band alignment (HSE06, as a correction to r²SCAN) gives the yttrium oxytungstate (112) surface (P2₁2₁2₁) (remark: from the mean of two faces 0.5 eV apart; about 0.4 eV less on a face of like energy) an Ev(GaAs) − Ev at the HSE06 level of 2.77 eV.
r²SCAN+rVV10 gives the Li₃NbS₄ (310) surface (I4̄3m) a surface formation energy of 0.49 J m-2.
r2SCAN predicts that LiAgAu2Ti2O6 (C2/m) has an E_f of -2.01 eV per atom.
r2SCAN gives Li₆MgCd₃Sb₂O₁₂ (P2) an E_f of -1.89 eV per atom.
r2SCAN gives Mo₂Au₂CO₂ (R3̄m) an E_f of -0.84 eV per atom.
HSE06 gives Cs₂PdSi₅Se₄S₈ (I4/mcm) a computed Eg (direct) of 3.10 eV.
r²SCAN+rVV10 gives In₂GaAs₃ (P3m1) a mass per unit volume of 5.52 g/cm^3, a formation energy with respect to competing phases of 29 meV per atom and an atomization energy per atom of 3.28 eV per atom.
r2SCAN predicts that the LiFeSiO₄ (101) surface (Pnma) has a surface formation energy of 1.03 J m-2.
derived from HSE06, and from the study of a defect (r²SCAN, against HSE06's band edges) predicts that interstitial H in InBO3 (P-31c) has a H⁺ formation energy at the hydrogen donor level of 2.30 eV.
r2SCAN predicts that the CsRe₂O₆ (010) surface (Cmmm) has a workfunction of 1.40 eV.
r2SCAN predicts that Ba₂NiO₄ (I4/mmm) has a modulus of elasticity in shear of 48 GPa and a Young's modulus (Y) of 123 GPa.
r²SCAN+rVV10 gives NaOH·H₂O (Pbca) a mass per unit volume of 1.89 g/cm^3 and an atomization energy per atom of 3.60 eV per atom. Experimentally, it has a density of 1.71 g/cm³.
r²SCAN+rVV10 predicts that Al4Ge3Sb4SiO24 (Pmm2) has a volume per atom of 9.7 Å^3/atom.
the study of doping limits (r²SCAN, against HSE06's band edges) predicts that B20 ruthenium monosilicide has a p-type doping limit above the VBM of -1.12 eV and an n-type doping limit below the conduction band minimum of -0.31 eV.
r2SCAN gives CaTm₂Ru₂ (I4/mmm) (remark: 4f moments left out) a magnetic moment per atom of 0.00 μB per atom.
r²SCAN+rVV10 gives Cs₂Au (R3m) a mass per unit volume of 4.03 g/cm^3, a formation energy with respect to competing phases of 80 meV per atom, an atomization energy per atom of 1.93 eV per atom and an electronic density of states at the Fermi level N(EF) of 0.67 per eV per atom.
r2SCAN predicts that Nb₅Te₄ (I4/m) has an E_f of -0.44 eV per atom.
HSE06 predicts that Rb₂MgBr₂Cl₂ (I4/mmm) has a computed Eg (direct) of 5.67 eV.
r2SCAN predicts that Ba₃Hf₅O₁₃ (Pmma) has a magnetic moment per atom of 0.00 μB per atom.
r2SCAN gives HfTiNbSnB₅ (P6̄m2) a bulk modulus B0 of 196 GPa.
r2SCAN gives Sr₃Ag₂As₃ (Immm) an E_f of -0.96 eV per atom.
r²SCAN+rVV10 predicts that the tellurium chloride pentafluoride (11̄0) surface (P1) has a surface formation energy of 0.11 J m-2.
r²SCAN+rVV10 predicts that zinc-blende CdSe (F-43m) has a bulk modulus B0 of 54 GPa. Measurements on CdSe (wurtzite, P63mc) find a bulk modulus of 53.7 GPa.
LDA gives LaWN3 (C2/c) a hydrogenic donor binding energy of 92.2 meV, an effective Bohr radius of a hydrogenic donor of 4.5 angstrom and a static dielectric constant for point-charge screening of 17.6.
r²SCAN+rVV10 predicts that Sr₃Th₃F₁₆ (P31m) has a mass per unit volume of 6.65 g/cm^3 and an atomization energy per atom of 6.01 eV per atom.
r2SCAN predicts that Mo2S3 (P21/m) (remark: the magnetic order is undecided) has a max. atomic moment of 0.10 μ_B, a volume magnetization μ0M of 0.02 T, an absolute spin polarisation at the Fermi level of 33 % and an energetic preference for ferromagnetism over the lowest-lying alternative ordering of 4 meV per magnetic atom.
r2SCAN gives Ta3V3Ni16Si7 (Fmm2) an E_f of -0.57 eV per atom.
r²SCAN+rVV10 gives Li₂PbTeO₆ (R3̄) a computed bandgap energy of 1.58 eV.
HSE06 predicts that MgTcO₄F (C2/c) has a computed bandgap energy of 4.68 eV.
HSE06 with spin-orbit coupling where it matters, averaged at 300 K, over all directions predicts that CuPt-ordered GaAlAs₂ has a direction-averaged hole mass from HSE06 of 0.47 m_e.
the study of a defect in DD-RSH-CAM (on r²SCAN's structures) gives N at the O position in Y₃As₅O₁₂ (R3) a donor ionisation energy EC − ED calculated with DD-RSH-CAM of 3.88 eV, an EA − E_VBM of the defect (DD-RSH-CAM) of 2.05 eV and a min(ET − EV, EC − ET) for the deepest defect level in DD-RSH-CAM of 2.05 eV.
PBEsol gives the PdPtInPb (131) surface (Cmcm) a workfunction of 4.44 eV.